DFT results

Task: estimate the HSE06 result for the (01-2) face of triclinic C12H12Br2N2Zn in P-1 (terminated by Br over H, from the bulk band edges).
Answer: ionisation energy 7.15 eV

Task: estimate the r2SCAN result for the (010) face of orthorhombic BaBi2O6 in Fddd (terminated by BaBi2O6 over BaBi2O6).
Answer: position of filled surface states above the valence band edge 0.12 eV and scalar surface stress ½ Tr f (positive if tensile) 0.5 N/m

Q: What does HSE06 give for a substitutional S impurity at the O site in tetragonal germanium dioxide?
A: The zero-phonon line (ZPL) for electron capture at q = +1 is 2.46 eV, the Franck–Condon relaxation energy on electron trapping by the +1 charge state is 0.89 eV, the average phonon energy ⟨ħω⟩ for electron trapping at a defect of charge +1 is 77 meV, the Huang–Rhys factor (lower bound) for electron capture in the +1 charge state is 11.6, the classical electron capture barrier ΔE_b (initial charge +1) is 0.69 eV and the emission maximum assuming radiative electron capture by a center of charge +1 is 1.57 eV.

Q: What does r2SCAN+rVV10 with HSE06 band edges give for a substitutional Cl impurity at the S site in monoclinic P2S7 in P2_1/c (4e (0.45, 0.1, 0.62))?
A: The unpaired electron count at charge +1 is 0.00, the unpaired electron count at charge 0 is 1 and the unpaired electron count at charge -1 is 0.00.

Q: What does r2SCAN with HSE06 band edges give for S on Cl's site in Ca2VO4Cl in Pbcm?
A: The unpaired electron count at charge +3 is 0.00, the unpaired electron count at charge +2 is 1, the unpaired electron count at charge +1 is 0.00, the unpaired electron count at charge 0 is 1 and the unpaired electron count at charge -1 is 0.00.

Task: estimate the r2SCAN result for a substitutional C impurity at the Al site neighboring a missing O atom in sapphire (alumina) (remark: a lower state of C_Al–v_O(+4) may be missing; C_Al–v_O(+4) may not be converged; C_Al–v_O can rearrange into a lower defect).
Answer: complex binding energy ((C(Al)–V(O))^+4 formed from C(Al)^+2 + V(O)^+2, energy cost of separating the pair) 0.20 eV

Q: What does HSE06 give for the (121) face of triclinic In2Cr3F8 in P-1 (terminated by 4 F over InCr, from the bulk band edges)?
A: The ionisation energy is 5.25 eV.

Task: estimate the HSE06 result for the (010) face of orthorhombic Ca2RuO4 (dicalcium ruthenate) in Pbca (terminated by O over Ca, from the bulk band edges).
Answer: ionisation energy 5.17 eV